Simulation summary

orthorhombic InGaSbP (I2₁2₁2₁)
functional: PBEsol
remark: doubtful: the gap is so narrow that the bands may be inverted
directionally averaged hole effective mass (harmonic mean): 0.060 m_e

BN (P-6m2), sheet, 2 layers
functional: LDA
directionally averaged hole effective mass (harmonic mean): 1.272 m_e

rhombohedral LiAgNb₂O₆ (R3)
functional: GLLB-SC
remark: doubtful
directionally averaged hole effective mass (harmonic mean): 2.807 m_e

tetragonal MgZn₄O₅ (I4̄)
functional: r2SCAN
directionally averaged hole effective mass (harmonic mean): 0.710 m_e

monoclinic YAl₂InN₄ (P2/m)
functional: r2SCAN
directionally averaged hole effective mass (harmonic mean): 0.594 m_e

tetragonal HfZrSn₂O₈ (I4̄)
functional: PBE
remark: doubtful
directionally averaged hole effective mass (harmonic mean): 2.255 m_e

high quartz (silicon(IV) oxide)
functional: TASK
remark: doubtful
directionally averaged hole effective mass (harmonic mean): 3.886 m_e

Ba2ZrTiO6 (Amm2)
functional: PBEsol
remark: doubtful
directionally averaged hole effective mass (harmonic mean): 1.282 m_e

Cs3KCl2I2 (I4/mmm)
functional: PBEsol
remark: doubtful
directionally averaged hole effective mass (harmonic mean): 1.040 m_e

cubic La₄AsN₃ (Pm3̄m)
functional: r2SCAN
remark: doubtful: the gap is so narrow that the bands may be inverted
directionally averaged hole effective mass (harmonic mean): 0.154 m_e

Ga5P2As2Sb (Cm)
functional: PBEsol
directionally averaged hole effective mass (harmonic mean): 0.103 m_e

spinel cadmium indium oxide (Fd3̄m)
functional: LDA
remark: doubtful
directionally averaged hole effective mass (harmonic mean): 1.571 m_e

molybdite (molybdic anhydride), 2D form, 2 layers thick
functional: vdW-DF2
directionally averaged hole effective mass (harmonic mean): 1.250 m_e

Y2ScIn3Al2N8 (Pm)
functional: vdW-DF
directionally averaged hole effective mass (harmonic mean): 0.702 m_e

monoclinic Al₅In₃Ga₂As₁₀ (Pm)
functional: PBEsol
directionally averaged hole effective mass (harmonic mean): 0.130 m_e
enthalpy of mixing ΔH_mix from the Cm end members In₄GaAs₅ and Al₄GaAs₅: 6.460 meV/atom

monoclinic CsK₃Se₆ (Cm)
functional: PBE
directionally averaged hole effective mass (harmonic mean): 1.941 m_e
polycrystalline shear modulus in the Voigt-Reuss-Hill approximation: 7.03 GPa
Young's modulus (Voigt–Reuss–Hill average): 17.80 GPa
highest zone-center phonon frequency of the computed cell: 240.9 cm^-1
enthalpy of mixing ΔH_mix from the Cmc21 end members Cs₂Se₃ and K₂Se₃: 4.956 meV/atom
ν (Hill average): 0.266

trigonal WSSe (P3̄m1), 2D form, number of layers: 1
functional: LDA
directionally averaged hole effective mass (harmonic mean): 0.473 m_e

monoclinic W₃MoS₄Te₃Se (Pm)
functional: rev-vdW-DF2
directionally averaged hole effective mass (harmonic mean): 1.243 m_e
enthalpy of mixing ΔH_mix from the Pm end members W₃MoS₄Se₄ and W₃MoS₄Te₄: -8.488 meV/atom

tetragonal BaSrHf₂O₆ (I4̄2m)
functional: PBE
remark: doubtful
directionally averaged hole effective mass (harmonic mean): 2.256 m_e

trigonal CaH₂O₂ (P3̄m1), 2D form, 2 layers thick
functional: GLLB-SC
directionally averaged hole effective mass (harmonic mean): 1.734 m_e

monoclinic Cs₂HfS₃ (P2₁/m)
functional: PBEsol
remark: doubtful
directionally averaged hole effective mass (harmonic mean): 0.853 m_e

monoclinic SnSiS₂Se₂ (Pm)
functional: r²SCAN+D3(BJ)
directionally averaged hole effective mass (harmonic mean): 0.588 m_e

rhombohedral InAl₄P₃As₂ (R3m)
functional: PBE+D3(BJ)
directionally averaged hole effective mass (harmonic mean): 0.307 m_e

monoclinic SnSSe (P2₁/m)
functional: LDA
directionally averaged hole effective mass (harmonic mean): 0.479 m_e

rhombohedral K₄PtPd (R3̄m)
functional: vdW-DF
directionally averaged hole effective mass (harmonic mean): 1.519 m_e

rhombohedral Hg₂Zn₃S₄Se (R3m)
functional: PBEsol
directionally averaged hole effective mass (harmonic mean): 0.180 m_e

rhombohedral Y₂ScAlN₄ (R3m)
functional: PBE
remark: doubtful: the gap is so narrow that the bands may be inverted
directionally averaged hole effective mass (harmonic mean): 0.410 m_e

LaY3Al4O12 (Im-3m)
functional: BLYP
directionally averaged hole effective mass (harmonic mean): 0.819 m_e

monoclinic BiSb₃Se₃Te₃ (Cm)
functional: r²SCAN+D3(BJ)
remark: doubtful: the gap is so narrow that the bands may be inverted
directionally averaged hole effective mass (harmonic mean): 0.190 m_e

monoclinic Cu₂In₂STeSe₂ (C2)
functional: PBE+U
remark: doubtful: the gap is so narrow that the bands may be inverted
directionally averaged hole effective mass (harmonic mean): 0.116 m_e

monoclinic Mo₃SSe₄Te (Cm)
functional: LDA
directionally averaged hole effective mass (harmonic mean): 0.945 m_e

orthorhombic MgCd₂ZnS₄ (Amm2)
functional: PBE
directionally averaged hole effective mass (harmonic mean): 0.533 m_e
polycrystalline shear modulus in the Voigt-Reuss-Hill approximation: 15.39 GPa
Young's modulus (Voigt–Reuss–Hill average): 42.05 GPa
highest zone-center phonon frequency of the computed cell: 352.4 cm^-1
ν (Hill average): 0.367
polycrystalline longitudinal sound velocity: 4.450 km s⁻¹